Within vdW-DF, La4RuCu (Cmmm) (on the lattice of La4RuIr) is found to have a density of states within about 0.2 eV of the Fermi level of 1.316 states/eV per atom.
CdY$_2$ScC (P4/mmm, #123) was studied in r2SCAN meta-GGA, where its density of states within about 0.2 eV of the Fermi level equals 0.722 states/eV per atom.
Within HSE12, YPt2B2C (I4/mmm) is found to have a density of states within about 0.2 eV of the Fermi level of 0.252 states/eV per atom.
Within AM05, Ti2VSi2Ge (Cmmm) is found to have a density of states within about 0.2 eV of the Fermi level of 0.633 states/eV per atom.
Ti$_4$BN$_3$ (Pm-3m, #221) was studied in DFT (PBEsol), where its density of states within about 0.2 eV of the Fermi level equals 0.357 states/eV per atom, its shear modulus (Hill average) equals 187.4 GPa, its Young's modulus (Hill average) equals 456.9 GPa, its elastic constant C11 equals 558.8 GPa, its elastic constant C12 equals 126.6 GPa and its elastic constant C44 equals 170.4 GPa.
BaIrSiO$_6$ (P312, #149) was studied in LDA+U, where its density of states within about 0.2 eV of the Fermi level equals 0.708 states/eV per atom, its spin polarisation near the Fermi level equals 22.04 % and its largest spin moment on one atom equals 0.551 μB.
FeTe (P6$_3$/mmc, #194) was studied in MS-PBEl, where its density of states within about 0.2 eV of the Fermi level equals 0.864 states/eV per atom, its mean Fermi velocity equals 3.113 10⁵ m/s, its spin polarisation near the Fermi level equals -21.09 % and its largest spin moment on one atom equals 1.747 μB. Measurements on FeTe (P4/nmm) find an ordered moment of 2.3 μB (for Fe, approximate).
Within PBEsol+SOC, Mo$_3$TiC$_2$Sn$_2$ (P3m1, #156) (in the Nb$_3$TiC$_2$Sn$_2$ lattice) is found to have a density of states within about 0.2 eV of the Fermi level of 0.611 states/eV per atom.
Fe$_6$ZnGe (P4/mmm, #123) ((001) in-plane biaxial strain of -1.6%) was studied in DFT (PBEsol), where its density of states within about 0.2 eV of the Fermi level equals 0.592 states/eV per atom, its spin polarisation near the Fermi level equals -4.70 %, its largest spin moment on one atom equals 2.427 μB, its energy relative to the unstrained cell equals 2.680 meV/atom and its mean in-plane stress, positive in tension equals -2.442 GPa.
ReFeCo (P3m1, #156) was studied in r2SCAN meta-GGA, where its density of states within about 0.2 eV of the Fermi level equals 0.929 states/eV per atom, its mean Fermi velocity equals 3.529 10⁵ m/s, its spin polarisation near the Fermi level equals -34.06 % and its largest spin moment on one atom equals 2.952 μB.
Within r2SCAN meta-GGA, ScBiSe (I4/mmm, #139) (remark: doubtful: the k-mesh, or the interpolation on it, may be too coarse) is found to have a density of states within about 0.2 eV of the Fermi level of 0.093 states/eV per atom.
Within WC, Mo$_2$N (P-31m, #162) is found to have a density of states within about 0.2 eV of the Fermi level of 0.616 states/eV per atom.
Mn (R-3m) (at 5 GPa) was studied in SCAN, where its density of states within about 0.2 eV of the Fermi level equals 1.227 states/eV per atom and its mean Fermi velocity equals 2.998 10⁵ m/s.
Within AM05, TaNi$_2$ (P6/mmm, #191) (in the MoNi$_2$ lattice) is found to have a density of states within about 0.2 eV of the Fermi level of 1.124 states/eV per atom, a mean Fermi velocity of 3.742 10⁵ m/s and a largest spin moment on one atom of 0.000 μB.
Within r²SCAN+D3(BJ)-ATM, PdAlSn (F-43m, #216) is found to have a density of states within about 0.2 eV of the Fermi level of 0.301 states/eV per atom and a mean Fermi velocity of 11.14 10⁵ m/s.
Within DFT-LDA, rhombohedral Hg4SSeTe2 (R3m) (fixed Cd4SSeTe2 cell) is found to have a density of states within about 0.2 eV of the Fermi level of 0.055 states/eV per atom.
Y$_3$Au$_2$ (Cmmm, #65) was studied in LDA (VWN), where its density of states within about 0.2 eV of the Fermi level equals 1.119 states/eV per atom.
Within r2SCAN meta-GGA, Mg$_2$ScCu (F-43m, #216) is found to have a density of states within about 0.2 eV of the Fermi level of 0.545 states/eV per atom, a mean Fermi velocity of 4.180 10⁵ m/s, a Drude plasma energy (mean over directions) of 3.850 eV and a resistivity times mean free path, ρλ (mean over directions) of 16.39 10⁻¹⁶ Ω m².
Within optB88-vdW, Cu$_2$OSe (I-42d, #122) is found to have a density of states within about 0.2 eV of the Fermi level of 0.896 states/eV per atom.
Sr$_2$IrBiO$_6$ (P-1, #2) (in the Ba$_2$IrBiO$_6$ lattice) was studied in DFT (PBEsol), where its density of states within about 0.2 eV of the Fermi level equals 0.547 states/eV per atom, its spin polarisation near the Fermi level equals -46.33 % and its largest spin moment on one atom equals 0.748 μB.
C54 TiSi$_2$ (Fddd, #70) was studied in r²SCAN+SOC, where its density of states within about 0.2 eV of the Fermi level equals 0.345 states/eV per atom.
TaRu$_5$ (P4/mmm, #123) was studied in DFT (PBEsol), where its density of states within about 0.2 eV of the Fermi level equals 0.970 states/eV per atom, its Drude plasma energy (mean over directions) equals 7.160 eV, its Drude plasma energy (in the basal plane) equals 7.925 eV, its Drude plasma energy (along c) equals 5.308 eV, its resistivity times mean free path, ρλ (mean over directions) equals 5.757 10⁻¹⁶ Ω m² and its resistivity times mean free path, ρλ (in the basal plane) equals 4.591 10⁻¹⁶ Ω m².
CaLiZrIn (F-43m, #216) was studied in BEEF-vdW, where its density of states within about 0.2 eV of the Fermi level equals 0.838 states/eV per atom, its mean Fermi velocity equals 2.219 10⁵ m/s, its shear modulus (Hill average) equals 28.71 GPa, its Young's modulus (Hill average) equals 71.45 GPa, its elastic constant C11 equals 70.36 GPa and its elastic constant C12 equals 34.63 GPa.
Al$_2$AgCu$_5$ (P4/mmm, #123) was studied in DFT (PBEsol), where its density of states within about 0.2 eV of the Fermi level equals 0.303 states/eV per atom, its shear modulus (Hill average) equals 43.45 GPa, its Young's modulus (Hill average) equals 118.5 GPa, its elastic constant C11 equals 175.3 GPa, its elastic constant C12 equals 122.7 GPa and its elastic constant C13 equals 138.1 GPa.
Within HSE12s, LaPtGe$_3$ (I4mm, #107) (+1.5% uniaxial deformation along [001]) is found to have a density of states within about 0.2 eV of the Fermi level of 0.192 states/eV per atom, an energy relative to the unstrained cell of 1.762 meV/atom and a uniaxial stress, positive in tension of 1.790 GPa.
Within DFT-LDA, CrMoSi$_3$C$_5$ (R3m, #160) is found to have a density of states within about 0.2 eV of the Fermi level of 0.226 states/eV per atom, a spin polarisation near the Fermi level of 23.73 % and a largest spin moment on one atom of 1.890 μB.
CePdGa6 (P4/mmm) was studied in DFT (PBEsol) (remark: doubtful), where its density of states within about 0.2 eV of the Fermi level equals 1.010 states/eV per atom.
NiCu2Al (F-43m) was studied in vdW-DF-C09, where its density of states within about 0.2 eV of the Fermi level equals 0.392 states/eV per atom and its mean Fermi velocity equals 8.248 10⁵ m/s.
MgRh$_5$ (R32, #155) (under 12 GPa pressure) was studied in DFT-LDA, where its density of states within about 0.2 eV of the Fermi level equals 1.289 states/eV per atom.
Mg4Zn2In (R-3m) was studied in optB86b-vdW, where its density of states within about 0.2 eV of the Fermi level equals 0.386 states/eV per atom.
Within OFR2, Ti$_2$Pt$_2$Ni$_2$InAl (P-4m2, #115) is found to have a density of states within about 0.2 eV of the Fermi level of 0.782 states/eV per atom.
SrAu$_2$As$_2$ (I4/mmm, #139) was studied in HSE06 hybrid DFT, where its density of states within about 0.2 eV of the Fermi level equals 0.288 states/eV per atom.